First-principles data

[PET-MAD-S 1.6 (machine-learned potential)] Ga2TeSe4 (space group I4/m, no. 87), [001] axis strained uniaxially by -1%: E_strain = 0.583 meV/atom, uniaxial stress (tension positive) = -0.703 GPa
[GGA-PBEsol] Al2MnGe (space group Cmcm, no. 63), ε_biax = +3% in the (010) plane, all other strains zero (remark: doubtful): E_strain = 22.17 meV/atom
[GGA-PBEsol] Ge6SnSi3C6 (space group Pm), -1% biaxial strain in the (001) plane: E_strain = 3.274 meV/atom, mean in-plane stress (negative in compression) = -3.689 GPa
[PET-OMAD-S (machine-learned potential)] Pd2Ta3 (space group I4/mmm, no. 139), +3% equibiaxial strain in (100): E_strain = 14.37 meV/atom, mean in-plane stress (negative in compression) = 4.827 GPa
[SevenNet-0 (machine-learned potential)] Zr2S3 (space group C2/m, no. 12), [100] axis strained uniaxially by -0.75%: E_strain = 0.306 meV/atom, uniaxial stress (tension positive) = -0.625 GPa
[PET-MAD-S 1.6 (machine-learned potential)] PtN2 (space group Pa-3), -1% biaxial strain in the (111) plane: E_strain = 2.866 meV/atom, mean in-plane stress (negative in compression) = -4.983 GPa
[MACE-MPA-0 (machine-learned potential)] MgTiCdGa (space group Pmmm), -1% biaxial strain in the (010) plane: E_strain = 1.559 meV/atom, mean in-plane stress (negative in compression) = -1.430 GPa
[BLYP] Y2Si2O7 (space group Fd-3m, no. 227), [110] axis strained uniaxially by +1%: E_strain = 0.868 meV/atom, uniaxial stress (tension positive) = 2.899 GPa